DFT results

transition-state theory on ωB97M-V//PBE0-D3(BJ) predicts that the gas-phase reaction WF6 + SiH4 → WHF5 + SiH3F (remark: not checked against measurements) has a base-10 logarithm of the per-molecule reaction rate in s⁻¹ at 200 °C and p(co-reactant) = 100 Pa of -8.8, a base-10 logarithm of the per-molecule reaction rate in s⁻¹ at 300 °C and p(co-reactant) = 100 Pa of -6.7 and a base-10 logarithm of the per-molecule reaction rate in s⁻¹ at 400 °C and p(co-reactant) = 100 Pa of -5.2.